indium gallium oxide (amorphous, 3 In per 1 Ga), In atom (bonded to 5 O and 1 H; to 6 O without the defect; 1.74 Å from the defect) at interstitial H (charge -1; as H on metal; nearest metals Ga at 1.7 Å, In at 1.7 Å, Ga at 2.6 Å, In at 2.9 Å and In at 3.4 Å) | r²SCAN (remark: such values missed their lab check, which had only other elements; a learned potential made the glass; usually not the lowest form at this charge; includes a lasting rearrangement of the glass) | ¹¹⁵In quadrupolar coupling constant C_Q -244 MHz | asymmetry η$_{Q}$ of the quadrupole coupling tensor 0.81